Within LAK, Si6 Ti1 W1 Zr1 (P2, no. 3) (-0.75% biaxial strain in the (001) plane) is found to have a near-Fermi-level density of states (DOS, window half-width ≈ 0.2 eV) of 0.224 states/eV per atom.
Within PBEsol, Si3C (P3m1) (at 3 GPa) is found to have a dilatation ΔV/V of -3.277 %.
SnBi (Cmce) was studied in revTPSS, where its near-Fermi-level density of states (DOS, window half-width ≈ 0.2 eV) equals 0.551 states/eV per atom.
Within PBE+U, Ba1 O8 P2 V2 (P-3, no. 147) is found to have a heat of formation of -2.7 eV per atom.